non-crystalline SiOCN with 11 atom % H (represented by Si40O40N18C10H14), reaction Si-N + CH3OH → Si-OCH3 + H-N of one molecule with one Si-N bond, at one 1.74 Å bond picked for a low transition state, with the attacked Si bonded to 1 O and 3 N, and the leaving N to 3 Si at angles of 110° and 115° to the bond / rev-vdW-DF2 on r²SCAN+rVV10 geometries (remark: barely checked against measurements; the glass is a bond-switching model; probably about 0.2 eV too low, to judge by coupled cluster on molecules; the attacked bond doesn't fully break) / relative TS energy ΔETS (w.r.t. the gas-phase reactant and guest-free glass) 0.05 eV / energy barrier relative to the most stable pre-reaction complex at the bond 0.80 eV
borophosphosilicate glass with three B and two P to 14 Si (modelled as Si28B6P4O75), reaction Si-O + HBr → Si-Br + H-O of one molecule with one Si-O bond, at one 1.61 Å bond picked as typical, with the attacked Si bonded to 4 O, and the leaving O to 2 Si at an angle of 150° to the bond / rev-vdW-DF2 on r²SCAN+rVV10 geometries (remark: barely checked against measurements; the glass is a bond-switching model; probably about 0.2 eV too low, to judge by coupled cluster on molecules) / relative TS energy ΔETS (w.r.t. the gas-phase reactant and guest-free glass) 1.78 eV / energy barrier relative to the most stable pre-reaction complex at the bond 2.06 eV
carbon-bridged OSG (SiCOH) with bridging CH2:O = 1:3 (model Si32C16O48H32), reaction Si-C + HBr → Si-Br + H-C of one molecule with one Si-C bond, at one 1.85 Å bond picked as typical, with the attacked Si bonded to 2 O and 2 C, and the leaving C to 2 H and 2 Si at angles of 110°, 110° and 111° to the bond / PBE0-D3(BJ) on r²SCAN+rVV10 geometries (remark: barely checked against measurements; the glass is a bond-switching model; probably about 0.2 eV too low, to judge by coupled cluster on molecules) / relative TS energy ΔETS (w.r.t. the gas-phase reactant and guest-free glass) 1.37 eV / energy barrier relative to the most stable pre-reaction complex at the bond 1.94 eV
LaAlO3 (amorphous), reaction Al-O + H2O → Al-OH + H-O of one molecule with one Al-O bond, at one 1.71 Å bond picked for a low transition state, with the attacked Al bonded to 4 O, and the leaving O to 1 Al and 2 La at angles of 128° and 130° to the bond / r²SCAN+rVV10 (remark: barely checked against measurements; a learned potential made the glass; other bonds change too; probably about 0.2 eV too low, to judge by coupled cluster on molecules; the search is unsure in glasses with a metal; the attacked bond doesn't fully break; includes a lasting rearrangement of the glass) / relative TS energy ΔETS (w.r.t. the gas-phase reactant and guest-free glass) 0.02 eV
ZnSnO3 (amorphous), reaction Zn-O + H2O → Zn-OH + H-O of one molecule with one Zn-O bond, at one 2.06 Å bond picked as typical, with the attacked Zn bonded to 5 O, and the leaving O to 2 Sn and 2 Zn at angles of 104°, 109° and 110° to the bond / r²SCAN+rVV10 (remark: barely checked against measurements; a learned potential made the glass; other bonds change too; probably about 0.2 eV too low, to judge by coupled cluster on molecules; the search is unsure in glasses with a metal; the highest of 2 saddles; the H passes by way of another atom; the energy may include a settling of the glass; a higher saddle may lie on the way) / relative TS energy ΔETS (w.r.t. the gas-phase reactant and guest-free glass) 1.24 eV
amorphous InGaZnO4, reaction In-O + NH3 → In-NH2 + H-O of one molecule with one In-O bond, at one 2.27 Å bond picked for a low product, with the attacked In bonded to 5 O, and the leaving O to 1 Ga, 2 Zn and 1 In at angles of 90°, 95° and 118° to the bond / r²SCAN+rVV10 (remark: barely checked against measurements; a learned potential made the glass; other bonds change too; probably about 0.2 eV too low, to judge by coupled cluster on molecules; the search is unsure in glasses with a metal; the attacked bond doesn't fully break; includes a lasting rearrangement of the glass) / relative TS energy ΔETS (w.r.t. the gas-phase reactant and guest-free glass) 1.68 eV
Hf2Si2O5N2 (amorphous), reaction Si-O + HCl → Si-Cl + H-O of one molecule with one Si-O bond, at one 1.6 Å bond picked for a low transition state and for a low product, with the attacked Si bonded to 3 O and 1 N, and the leaving O to 1 Si and 1 Hf at an angle of 137° to the bond / rev-vdW-DF2 on r²SCAN+rVV10 geometries (remark: barely checked against measurements; a learned potential made the glass; probably about 0.2 eV too low, to judge by coupled cluster on molecules; the search is unsure in glasses with a metal; the attacked bond doesn't fully break; a higher saddle may lie on the way) / relative TS energy ΔETS (w.r.t. the gas-phase reactant and guest-free glass) 0.64 eV
Si4O5N2 (amorphous), reaction Si-O + HBr → Si-Br + H-O of one molecule with one Si-O bond, mean over 3 typical bonds / rev-vdW-DF2 on r²SCAN+rVV10 geometries (remark: barely checked against measurements; a learned potential made the glass; probably about 0.2 eV too low, to judge by coupled cluster on molecules; at some sites the attacked bond doesn't fully break) / relative TS energy ΔETS (w.r.t. the gas-phase reactant and guest-free glass) 2.19 eV / energy barrier relative to the most stable pre-reaction complex at the bond 0.76 eV
amorphous ZrSiO4, reaction Si-O + H2 → Si-H + H-O of one molecule with one Si-O bond, at one 1.67 Å bond picked as typical, with the attacked Si bonded to 4 O, and the leaving O to 1 Si and 2 Zr at angles of 126° and 129° to the bond / r²SCAN+rVV10 (remark: barely checked against measurements; a learned potential made the glass; probably about 0.2 eV too low, to judge by coupled cluster on molecules; the search is unsure in glasses with a metal) / relative TS energy ΔETS (w.r.t. the gas-phase reactant and guest-free glass) 2.44 eV
GeS2 (amorphous), reaction S-S + H2O → S-OH + H-S of one molecule with one S-S bond, mean over 3 typical bonds / r²SCAN+rVV10 (remark: barely checked against measurements; a learned potential made the glass; probably about 0.2 eV too low, to judge by coupled cluster on molecules; many such bonds gave no path) / relative TS energy ΔETS (w.r.t. the gas-phase reactant and guest-free glass) 2.48 eV / energy barrier relative to the most stable pre-reaction complex at the bond 2.84 eV
amorphous SiO2 with one OH group per six Si atoms (Si36O75H6 model), reaction Si-OH + HBr → Si-Br + H2O of one molecule with one Si-OH bond, at one 1.61 Å bond picked as typical, with the attacked Si bonded to 4 O, and the leaving O to 1 H and 1 Si at an angle of 120° to the bond / PBE0-D3(BJ) on r²SCAN+rVV10 geometries (remark: barely checked against measurements; the glass is a bond-switching model; probably about 0.2 eV too low, to judge by coupled cluster on molecules; leaves out any barrier to the bond's final parting) / relative TS energy ΔETS (w.r.t. the gas-phase reactant and guest-free glass) 0.96 eV / energy barrier relative to the most stable pre-reaction complex at the bond 0.13 eV
amorphous carbon-doped silicon oxide (SiCOH) with a methyl/Si molar ratio of one third (represented by Si30C10O55H30), reaction Si-O + HBr → Si-Br + H-O of one molecule with one Si-O bond, mean over 3 typical bonds / PBE0-D3(BJ) on r²SCAN+rVV10 geometries (remark: barely checked against measurements; the glass is a bond-switching model; probably about 0.2 eV too low, to judge by coupled cluster on molecules; at some sites the attacked bond doesn't fully break; at some sites a higher saddle may lie on the way) / relative TS energy ΔETS (w.r.t. the gas-phase reactant and guest-free glass) 1.50 eV / energy barrier relative to the most stable pre-reaction complex at the bond 1.65 eV
HfSiO4 (amorphous), reaction Si-O + HCl → Si-Cl + H-O of one molecule with one Si-O bond, mean over 2 typical bonds / PBE0-D3(BJ) on r²SCAN+rVV10 geometries (remark: barely checked against measurements; a learned potential made the glass; probably about 0.2 eV too low, to judge by coupled cluster on molecules; the search is unsure in glasses with a metal; many such bonds gave no path; the molecule may have easier ways to react; at some sites the attacked bond doesn't fully break) / relative TS energy ΔETS (w.r.t. the gas-phase reactant and guest-free glass) 2.21 eV
amorphous SiO_x network with stoichiometry x = 1.75 (represented by Si40O70), reaction Si-O + HBr → Si-Br + H-O of one molecule with one Si-O bond, at one 1.63 Å bond picked as typical, with the attacked Si bonded to 4 O, and the leaving O to 2 Si at an angle of 137° to the bond / rev-vdW-DF2 on r²SCAN+rVV10 geometries (remark: barely checked against measurements; the glass is a bond-switching model; probably about 0.2 eV too low, to judge by coupled cluster on molecules) / relative TS energy ΔETS (w.r.t. the gas-phase reactant and guest-free glass) 1.46 eV / energy barrier relative to the most stable pre-reaction complex at the bond 1.52 eV
amorphous GeSe, reaction Ge-Ge + H2S → Ge-SH + H-Ge of one molecule with one Ge-Ge bond, at one 2.6 Å bond picked as typical, with the attacked Ge bonded to 3 Se and 1 Ge, and the leaving Ge to 2 Se and 1 Ge at angles of 94° and 103° to the bond / PBE0-D3(BJ) on r²SCAN+rVV10 geometries (remark: barely checked against measurements; a learned potential made the glass; probably about 0.2 eV too low, to judge by coupled cluster on molecules; the attacked bond doesn't fully break) / relative TS energy ΔETS (w.r.t. the gas-phase reactant and guest-free glass) 1.88 eV
hydrogenated amorphous silicon carbide (SiC:H) with 42% H (modelled as Si40C44H60), reaction Si-C + HBr → Si-Br + H-C of one molecule with one Si-C bond, at one 1.9 Å bond picked for a low transition state, with the attacked Si bonded to 4 C, and the leaving C to 4 Si at angles of 84°, 104° and 136° to the bond / r²SCAN+rVV10 (remark: barely checked against measurements; the glass is a bond-switching model; probably about 0.2 eV too low, to judge by coupled cluster on molecules; the highest of 2 saddles) / relative TS energy ΔETS (w.r.t. the gas-phase reactant and guest-free glass) 0.48 eV